Simulation summary

4H-carborundum, Na on the Si site, lattice site of multiplicity 2 and Wyckoff letter a, bonded to 4 C, bond lengths averaging 1.88 Å by DD-RSH-CAM => ZPL position for electron capture by a center of charge 0 1.70 eV, d_FC (electron capture, initial charge state 0) 0.34 eV, mean energy of the phonons coupled to electron capture by a center of charge 0 78 meV, lower bound on the electron–phonon coupling strength (Huang–Rhys S) for electron capture at defect charge 0 4.3, classical energy barrier to non-radiative electron capture by the defect in charge state 0 1.37 eV, emission peak energy for radiative electron capture in charge state 0 1.37 eV